First-principles data

With r²SCAN ΔSCF on r²SCAN+rVV10 geometries, we obtain for a surface Al atom (bonded to 3 O, and to Cl of the adsorbate; 0.7 Å above the adsorbate-free surface's top heavy atom) beside intact adsorbed WOCl4 on clean α-Al2O3(0001) slab (coverage 0.73 × 10¹⁴ cm⁻²) (remark: its lab check passed, but had no case like this; partly dissociated, with a bond stretched by over 18%; its calibration, in a metal, may not carry over; at best metastable, as a reacted form is lower; a bond of the surface opens) a binding energy Eb of the aluminum 2p3/2 level with respect to the vacuum level of the surface without adsorbates (calibrated to one measured line) of 79.32 eV.
Calculations on a surface Al atom (bonded to 3 N, and to Cl of the adsorbate; level with the adsorbate-free surface's top heavy atom; one of 2 alike) beside reacted Si2Cl6 (split into Cl4Si2 (on Al and N) and 2 × Cl (on Al)) on clean AlN(10-10) (coverage 1.08 × 10¹⁴ cm⁻²) with PBEsol ΔSCF on r²SCAN+rVV10 geometries (remark: its lab check passed, but had no case like this; its calibration, in a metal, may not carry over; other products may be lower) yield a binding energy Eb of the aluminum 2p3/2 level with respect to the vacuum level of the surface without adsorbates (calibrated to one measured line) of 79.09 eV.